Computed values

compound	symmetry	system	theory	remark	result
hexagonal Ti2AlN	P63/mmc	one C atom captured by the N monovacancy, C next to 6 Ti, including the vacancy's formation, C taken from CH4 with release of H2, removed N referred to the pure element	PBEsol on rescaled r2SCAN geometries	not checked against measurements	heat of solution without zero-point correction 3.25 eV; heat of solution with the ZPE correction calculated in r2SCAN 2.72 eV
HCOOH* → HCO* + OH* on ruthenium(0001) with a preadsorbed chd layer of 1.3 molecules per nm²	-	1.59 nm² cell, chd: 1,3-cyclohexadiene	harmonic transition-state theory on r2SCAN+rVV10//rev-vdW-DF2	the same calculation in rev-vdW-DF2 missed its lab check on clean surfaces' barriers; the search may have missed a lower arrangement of the layer	200 °C forward rate constant, log10(k/s⁻¹) 10.7; 300 °C forward rate constant, log10(k/s⁻¹) 10.9; 400 °C forward rate constant, log10(k/s⁻¹) 11.1
cubic Mo	Im-3m	decohesion at a (100) layer of platinum atoms substituting for molybdenum, 2.52 Pt per nm² or 1 per 4 primitive cells of the plane, neutral cell, cut between atomic planes 1.58 Å apart	r2SCAN+rVV10 on r2SCAN geometries	the same calculation in r2SCAN missed its lab check; r2SCAN probably overstates the clean faces' magnetism	E_seg per Pt atom (bulk → relaxed cleavage surface, negative values weaken cohesion) -2.21 eV; relative change in relaxed W_sep vs. the pure crystal -11.9 %
decomposition of AlH(CH3)2* to AlH(CH3)* + CH3* on Al-terminated RuAl(100) with an overlayer of 14.9 Al atoms nm⁻²	-	1.07 nm² cell	r2SCAN+rVV10//rev-vdW-DF2	this method puts whole depositions too far uphill; the layer is metastable	ΔEr (each adsorbed species calculated separately) -0.27 eV
Ni(EtCp) adsorbed on Ni/Si-terminated NiSi(111) precovered with 1.3 (EtCp) per nm²	-	1.54 nm² cell	optB88-vdW//rev-vdW-DF2	the same calculation in rev-vdW-DF2 missed its lab check on clean surfaces; the clean surface's cell may differ in width	change in adsorption energy relative to the clean surface (positive = weaker binding) 0.27 eV
(001) surface of monoclinic WO3, bare at first, then loaded with 0.9 HBr per nm²	-	reaction HBr(g) → HBr(surface, split or whole), 1.08 nm² cell	r2SCAN+rVV10	not checked against measurements	mean differential reaction energy over the range from zero to this coverage -0.79 eV
zircon (ZrSiO4)	-	nitrogen–vacancy complex (NO–VO), charge -1, atom: N with 1 Si at 1.67 Å and 2 Zr at 2.04 to 2.12 Å, part of the defect	r²SCAN	-	ground-state q_Bader(N) -1.89 e
single Ti adatom on bare CoSi2(111), ending in a Si-Co-Si trilayer	-	unreacted with the surface	RPBE	the same calculation in r2SCAN+rVV10 missed its lab check	energy gain on adsorption of an isolated atom, E(slab) + E(free atom) − E(adatom/slab) 6.01 eV
amorphous In-Zn oxide (In:Zn = 1:2)	-	In atom (bonded to 6 O; 3.81 Å from the defect) at an O vacancy holding two H (charge 0; as two H on metals; the missing O was bonded to 2 In and 2 Zn; nearest metals In at 2.1 Å, Zn at 2.2 Å, Zn at 2.4 Å, In at 2.8 Å and Zn at 3.0 Å)	LAK on r2SCAN geometries	such values missed their lab check, which had only other elements; a learned potential made the glass; includes a lasting rearrangement of the glass	¹¹⁵In nuclear quadrupole coupling constant (C_Q) -182 MHz
transformation of Sn(OH)(CH3)2(OSn(OH)2(CH3)) into SnCl(OH)(CH3)2 and Sn(OH)3(CH3) by reaction with HCl under aqueous conditions	-	undissociated molecules at 1 mol/L in pure water, no explicit solvent	PBE0-D3(BJ)/SMD//B3LYP-D4	checked against only a few measurements	free-energy change ΔG from reactants to products at 25 °C -82.0 kJ/mol
orthorhombic PbZrO3	Pbam	iron replacing lead (FePb), on the 4g site with 4 O neighbours at a mean 2.50 Å	HSE	-	nearest-neighbour distance dNN of Fe (neighbour: O), charge +3 1.79 Å; distance of the Fe atom from the lattice site, charge +3 1.94 Å; nearest-neighbour distance dNN of Fe (neighbour: O), charge +2 1.77 Å; distance of the Fe atom from the lattice site, charge +2 1.55 Å; nearest-neighbour distance dNN of Fe (neighbour: O), charge +1 1.81 Å; distance of the Fe atom from the lattice site, charge +1 1.33 Å
gas-phase dissociative ionization e⁻ + CrO2(OH)(OiPr) → CrO(OH)(OiPr) + O⁺ + 2 e⁻	-	-	r2SCAN-D4//ωB97X-D3(BJ)	not checked against measurements; the double hybrid and the other functionals disagree	0 K thermochemical threshold energy 18.93 eV
tetragonal HfO2	-	indium replacing hafnium (InHf)	HSE	-	distance of the In atom from the lattice site, charge +1 0.14 Å
cassiterite (SnO2)	-	silicon replacing tin (SiSn), net spin 1 μB at charge +1 and 0 μB at charge 0	DD-r2SCAN	the carrier changes its orbital on the way; from an extrapolated curve; such barriers missed their lab check, and real ones can be far lower	classical hole capture barrier at charge 0 from the configuration coordinate diagram 0.01 eV
a single Rh adatom at an A step (with a square microfacet) of Ni(111)	-	-	RPBE	-	energy change for attachment to the step from the lower terrace, relative to the terrace site -1.065 eV
HF + SiF(OH)(GeH3)2 → SiF2(OH)(GeH3) + GeH4 (in water)	-	undissociated molecules at 1 mol/L in pure water, no explicit solvent	DLPNO-CCSD(T)/CBS//B3LYP-D4 plus ωB97M-V/SMD solvation	checked against only a few measurements; the continuum hydrates HF too weakly	free-energy change ΔG from reactants to products at 25 °C -139.1 kJ/mol
alpha-cristobalite SiO2 (101) surface carrying 4.9 × 10¹⁴ single silanols/cm²	-	band of the O-H stretch of hydrogen-bonded OH bonded to Si (one mode per cell) at the reacting site after the step O-H* + Hf(MeCp)2Me(OMe) → O-Hf(MeCp)Me(OMe)* + MeCpH, 1.6 nm² cell	GGA-PBEsol	not checked against measurements; the product may have lower forms; rough, from few k-points	infrared intensity per cell, sum of the two in-plane polarizations 1600 km/mol
the reaction Cu(Me-amd)* → Cu(CH3NC(CH3)NCH2)* + H* on Al-terminated θ-CuAl2(001) precovered with 2.2 Me-amd per nm²	-	1.83 nm² cell, Me-amd: N,N'-dimethylacetamidinate	harmonic transition-state theory on RPBE//rev-vdW-DF2	the layer has a lower arrangement that the search missed; the surface itself rearranges; the layer rearranges into a higher form than its reference, and a lower one may exist; any barrier to entering the layer is left out; may be too fast, as any rise to the separated fragments isn't counted	log10 γ (reaction probability per gas-phase collision with the surface, no blocking by the layer, 300 °C) -2.4
Si on Hf's site near the interface of Hf0.5Zr0.5O2/SiO2 on Si(001)	-	0.7 Å into the amorphous Hf0.5Zr0.5O2 from interface 2, the first interface of SiO2 with Hf0.5Zr0.5O2, at a site bonded to 6 O, Fermi level at the VBM of Si, against Si and hcp Hf	HSE	one site in one model; not converged with the cell's size; a hybrid's energy for a metal is a doubtful reference; not checked against measurements	E^f (q = 0) 2.35 eV
alpha-Al2O3	R-3c	Ga on Al's site next to a vacancy of O, in its lowest form at each charge	DD-r2SCAN	the supercell may bias an open shell's anisotropy; not checked against measurements	change in formation energy per unit tensile biaxial strain in the (001) plane for charge state -1 with the Fermi level at the valence band maximum -168 meV/%; strain derivative of the defect formation energy for uniaxial stress along [100] (tensile strain positive), charge state -1, EF at the VBM, minimum over defect orientations -111 meV/%; max. dE_f/dε over orientations (uniaxial stress ∥ [100], tensile ε > 0, q = -1, EF = E_VBM) 27 meV/%
zircon-type HfSiO4	-	nitrogen–yttrium complex (NO–YHf), in its lowest form at each charge	HSE	the pair may not be bound; the supercell may bias an open shell's anisotropy; not checked against measurements	minimum principal component of the elastic dipole tensor, charge state -1, Fermi level at the valence band maximum (positive for expansion) 14.3 eV; middle of the three eigenvalues of the elastic dipole P, charge state q = -1, Fermi level pinned at the VBM, P > 0 for expansion 16.6 eV; largest elastic dipole eigenvalue at charge -1, Fermi energy at the valence-band maximum (positive if the lattice expands) 19.7 eV
Ir(111) slab with a p(2×2) array of O adatoms in threefold fcc positions (¼ monolayer)	-	surface Ir atom (bonded to 9 Ir, and to N of the adsorbate; 1.1 Å below the adsorbate-free surface's top heavy atom) beside reacted Co(CO)3(NO) (split into C2CoNO3 (on Ir) and CO (on Ir and O)), coverage 0.98 per nm²	RPBE ΔSCF on r2SCAN+rVV10 geometries	its lab check passed, but had no case like this; other products may be lower	EB(Ir 4f7/2) (EF = 0, calibrated to one experimental line) 60.70 eV; Ir 4f7/2 binding energy shift relative to the substrate peak -0.11 eV
hydroxylated hexagonal La2O3(0001) with a surface OH concentration of 10.0 × 10¹⁴ cm⁻²	-	surface O atom (bonded to O and 5 La; 3.5 Å below the adsorbate-free surface's top heavy atom) beside reacted F2 (split into 2 × F (on La)), coverage 0.83 per nm²	PBEsol ΔSCF on r2SCAN+rVV10 geometries	its lab check passed, but had no case like this; one of several forms of this termination; the surface is metastable, as it has a lower form; other products may be lower; a little less sure, as it converged slowly	O 1s binding energy (referenced to the vacuum level of the adsorbate-free surface, calibrated to one measured line) 535.34 eV
additional silver atom in the amorphous Ta2O5 matrix	-	Fermi level at mid-gap	DD-PBE0 on r2SCAN geometries	not checked against measurements; a learned potential made the glass	energetically favored charge state 1 e
Si–N hydrolysis at Si(NH2)2-NH in cyclic Si(NH2)2NH(SiH2NH) (silicon nitride cluster model, aq, H3PO4-assisted)	-	3 further explicit waters, etchant at 1 mol/L, associative path	PBE0-D3(BJ)/SMD//B3LYP-D4	this method missed its lab check	ΔG of the reactant complex vs. separated reactants (25 °C) -14.0 kJ/mol; G(TS1) − G(separated reactants) for Si–O formation at 25 °C 1.3 kJ/mol; Gibbs energy change from the separated reactants to the first intermediate (adduct) at 25 °C -10.0 kJ/mol; Gibbs free energy of the second intermediate (adduct) relative to the separated reactants at 25 °C -42.3 kJ/mol; free energy of the third activated complex (H transfer) relative to the sum of the individual reactant free energies at 25 °C -41.4 kJ/mol; Gibbs free energy of the third intermediate (adduct) relative to the separated reactants at 25 °C -62.8 kJ/mol
orthorhombic Lu2Ni2In	Cmmm	with the a axis shorter than b	r²SCAN	not checked against measurements	SF,open/SF,total 99 %; closed electron pocket share of the Fermi surface area 1 %
4H-SiC	-	copper replacing silicon (CuSi), 4H polytype, hexagonal (h) Si site, neutral, 3 unpaired electrons	HSE06 (partly with r2SCAN force constants) + T-matrix	not checked against measurements; leaves out scattering by the defect's spin or reorientation; from a small supercell, whose images affect the defect strongly	lowest frequency of resonant phonon scattering, identified from phase shifts, sharp or broad 5.2 THz
bare TiN(100)	-	reaction Ti(OiPr)4 → Ti(OiPr)3* + OiPr* (dissociative adsorption), 1.16 nm² cell	r2SCAN+rVV10	a structure isn't fully relaxed	zero-point correction to ΔE_rxn, from the separated reactants to the product 0.00 eV
an extra C atom in amorphous TiN	-	mean over cells, without zero-point energy	r²SCAN	not checked against measurements; leaves out a cell with no converged saddle; for H in metallic glasses such barriers are mostly above the measured ones; a learned potential made the glass	activation energy for permeation per atom, referenced to carbon in diamond 3.28 eV
bixbyite In2O3	-	calcium replacing indium (CaIn), on the 24d site with 6 O neighbours at a mean 2.19 Å	r2SCAN with HSE06 band edges	a further charge may be stable; this method missed its lab check	maximum stable charge state 1 e; minimum stable charge q_min -1 e
MoO2I2 + SiHCl3 → MoO2(SiCl3)I + HI (silylation, gas phase)	-	-	transition-state theory with Eckart tunneling on ωB97M-V//ωB97X-D3(BJ)	not checked against measurements	log10 P_rxn (per collision, T = 100 °C, high-pressure limit) -28.5; log10 P_rxn (per collision, T = 200 °C, high-pressure limit) -23.6; log10 P_rxn (per collision, T = 300 °C, high-pressure limit) -20.4; log10 P_rxn (per collision, T = 400 °C, high-pressure limit) -18.1
perovskite-type BaTiO3 co-doped on the Ti sublattice with 1 Ga and 1 Ta per 8 formula units	-	lowest arrangement found, stress-free, space group Cm, pseudocubic axes a ≤ b ≤ c	r2SCAN+rVV10	this method missed its lab check; the cell is polar, so this may be a frozen ferroelectric's response	soft-mode wavenumber along a 146 cm⁻¹; wavenumber of the soft transverse optical phonon polarised along b 146 cm⁻¹; c-axis soft-mode frequency 177 cm⁻¹; fractional soft-mode contribution to ε_ion along a 0.12; fractional soft-mode contribution to ε_ion along b 0.12; relative contribution of the soft mode to the lattice dielectric constant along c 0.19